First-principles data

Ta(CH$_{3}$)$_{2}$Cl$_{2}$* on Al-terminated Al$_{3}$Ta(110) / rev-vdW-DF2 / nearest-neighbour distance from adsorbate Ta to surface Ta 2.68 Å / closest Ta(ads)–Al(surf) contact 2.75 Å / closest C(ads)–Al(surf) contact 2.24 Å / closest Cl(ads)–Al(surf) contact 2.41 Å / longest Ta-C bond length in the adsorbate 2.33 Å / adsorbate Ta–Cl bond length 2.52 Å